DFT results

monoclinic tantalum vanadium carbide Ta₂V₂C₃ in C2/m; DFT (r2SCAN); V/N 11.3 A^3/atom
Tl2Se in P-3m1, no spin; DFT (r2SCAN); V/N 33.3 A^3/atom